Simulation summary

Within PBEsol, CSe2 in Pbcn (at 3 GPa) (remark: doubtful: it includes the strain energy of another functional's geometry) is found to have a relative enthalpy ΔH vs. the P42/mnm polymorph of -21.19 meV/atom.
carbon ditelluride in Pa-3 (pressure: 2 GPa) was studied in HSE06 (remark: doubtful: it includes the strain energy of another functional's geometry), where its relative enthalpy ΔH vs. the P42/mnm polymorph equals -17.92 meV/atom.
Within RPA@r²SCAN, carbon dioxide in Fm-3m (pressure: 4 GPa) is found to have a relative enthalpy ΔH vs. the P42/mnm polymorph of 3673 meV/atom.